One H2O molecule in amorphous SiO2 (at one cell's bottleneck, in a ring of 8 Si and 8 O atoms, centred 2.16 Å from the nearest atom of the undisturbed glass, closest contact H to O 2.00 Å) was studied in r²SCAN+rVV10 (remark: a learned potential made the glass), where its length of the diffusive jump over the energy barrier equals 4.4 Å, its maximum net displacement of a glass atom in the jump over the barrier equals 0.3 Å, its diffusion barrier of that individual hop from its less stable site, with coarser settings equals 0.41 eV and its single-hop migration barrier from the deeper site (coarser settings) equals 0.63 eV.